H/3C-SiC(001)-2×1, reaction NH2(g) + H* → NH3(g) (abstraction by a radical) at a surface Si atom, 1.52 nm² supercell | transition-state theory on HSE06-D3(BJ)//r2SCAN+rVV10 (remark: r2SCAN+rVV10 missed its lab check on barriers; a higher saddle may lie on the way) | log10 of the gas-surface reaction rate in s⁻¹ per free site at a reactant gas pressure of 1 Torr and 1100 °C 4.3 | log10 of the gas-surface reaction rate in s⁻¹ per free site at a reactant gas pressure of 1 Torr and 1350 °C 4.4 | log10 of the gas-surface reaction rate in s⁻¹ per free site at a reactant gas pressure of 1 Torr and 1600 °C 4.5
clean Ir(111), C atom (in C2H6N; bonded to 3 H and N; one of 2 alike) of the adsorbed product of the step Hf(NMe2)4 → Hf(NMe2)3* + NMe2*, surface concentration Γ = 0.98 nm⁻² | PBEsol ΔSCF on r2SCAN+rVV10 geometries (remark: not checked against measurements; the product may have lower forms) | core-level C 1s binding-energy shift (relative to C bonded to 3 H and N in gaseous Hf(NMe2)4, a mean over 8 such atoms, after adding the adsorbate-free surface's work function) -0.19 eV
hexagonal MoC (P-6m2, no. 187), vacancy-mediated iridium diffusion, on the C sublattice, in a pair with one C vacancy | optB86b-vdW on r2SCAN geometries (remark: not checked against measurements; an upper bound; activation energies built on it missed their lab check) | migration energy in the (001) plane 3.16 eV | upper bound on the 3D migration barrier 4.46 eV | E_saddle,max (solute hops) − E_min (solute–vacancy pair) 1.48 eV
HfZrO4 (Pc), Mg on Hf's site next to Sr on Hf's site, polar orthorhombic phase, Hf and Zr in alternate (001) planes, charge -1, spin 1/2, about C1 symmetry | HSE06 (remark: this charge is never the stable one) | total spin population on the Hf atoms 0.00 electrons | total spin population on the Mg atoms 0.00 electrons | total spin population on the O atoms 1.00 electrons | total spin population on the Sr atoms 0.01 electrons | total spin population on the Zr atoms -0.01 electrons
amorphous In-Ga oxide (In:Ga = 1:2), Ga atom (neighbours O at 1.81, 1.86 and 1.88 Å; H at 1.58 Å; nearest metal Ga at 2.90 Å; 1.58 Å from the defect) at an O vacancy holding one H (charge 0; as H on metal; the missing O was bonded to 1 In and 2 Ga; nearest metals Ga at 1.7 Å, In at 2.1 Å, Ga at 2.4 Å, In at 3.0 Å and Ga at 3.6 Å) | LAK on r2SCAN geometries (remark: not checked against measurements; a learned potential made the glass; it may ionize in a larger cell; the isotropic part lacks core polarization; this form is never the stable one in HSE06) | ⁶⁹Ga isotropic hyperfine coupling constant 133 MHz | ⁶⁹Ga principal hyperfine coupling (smallest in magnitude) 122 MHz | ⁶⁹Ga hyperfine tensor eigenvalue of second-largest magnitude 123 MHz | largest-magnitude principal value of the ⁶⁹Ga hyperfine tensor 155 MHz
rutile GeO2, substitutional silver impurity at the germanium site, charge -1, spin 1, about D2h symmetry, nucleus: Ge with 6 O at 1.82 to 1.92 Å, 3.46 Å from the atom with the most spin, mean of 4 alike | PBEsol on HSE06 geometries (remark: the isotropic part lacks core polarization) | isotropic component of the germanium-73 hyperfine tensor -3.86 MHz | ⁷³Ge anisotropic hf coupling A_aniso (A∥ = A_iso + 2A_aniso) -0.21 MHz
amorphous Ga-Zn oxide (Ga:Zn = 2:1), Ga atom (bonded to 4 O; 3.06 Å from the defect) at interstitial H (charge -1; as a hydroxyl; nearest metals Zn at 2.2 Å, Zn at 2.5 Å, Ga at 2.5 Å, Ga at 2.7 Å and Ga at 2.7 Å) | LAK on r2SCAN geometries (remark: such values missed their lab check; a learned potential made the glass; the structure isn't a minimum in HSE06; metals trap two of the electrons; includes a lasting rearrangement of the glass) | gallium-71 quadrupolar coupling C_Q 15.8 MHz
O vacancy near the HfO2-on-Ge(001) interface after H addition to the defect, 0.4 Å deep in a-HfO2 from interface 1 (top (001) surface of Ge) | TASK (remark: one site in one model; one charge is only metastable; the passivant doesn't stay bonded at the defect; includes a wider rearrangement of the stack; the same calculation in HSE06 missed its lab check) | ε(+1/0) − E_VBM, Ge 1.09 eV
GaN (P63mc), recoiling Ga atom, wurtzite structure, bonded to 4 N, 192-atom cell at 0 K, kicked about 3° off the line of one of its bonds, towards that neighbour, 3° from pointing at a bonded neighbour, 108° from the c axis, on a line that passes 0.1 Å from the N atom 1.9 Å ahead, one trajectory after a recoil of 27.1 eV | r2SCAN molecular dynamics | excess potential energy over the defect-free crystal at t = 5.2 fs 3.04 eV | excess potential energy over the defect-free crystal at t = 7.81 fs 6.44 eV | excess potential energy over the defect-free crystal at t = 11.68 fs 6.97 eV | excess potential energy over the defect-free crystal at t = 17.33 fs 9.36 eV | excess potential energy over the defect-free crystal at t = 26.34 fs 16.55 eV | excess potential energy over the defect-free crystal at t = 39.35 fs 19.55 eV
HfO2:(Gd,F) in the polar Pca2₁ phase, 12.5% cation-site Gd and 6.25% anion-site F, stress-free, single Hf28Gd4O60F4 special quasirandom structure, lowest-barrier path found without constraints for polarization reversal in 32 formula units | r2SCAN+rVV10 (remark: 4f levels left out) | volume per cation at the transition state 33.99 Å3 | calculated band gap (at the transition state) 4.8 eV
reaction Rh(EtCp)(chd)* → Rh(cyclo[C(CHCH3)CHCHCHCH])(chd)* + H* on Rh(211) precovered with 7.3 CO per nm², 1.78 nm² cell, chd: 1,3-cyclohexadiene | RPBE//rev-vdW-DF2 | energy of the activated complex relative to the reactant in the gas phase 2.07 eV
a free-standing (001) film of 6 cation layers cut from monoclinic (P21/c) ZrO2, 2×1 cell, bare, doped with 1 Zn for Zr and 1 O vacancy per 54 Å² cell, dopants in the middle layers | r2SCAN+rVV10 (remark: not checked against measurements; the doped film is only metastable) | ECN_av(Zn) 4.8 | average bond length d_avg at the Zn site 2.045 Å | average net Bader charge per Zn atom 1.35 e | minimum distance r_min from Zn to the O vacancy site 2.26 Å | mean Δ(bond vector) far from dopants 0.13 Å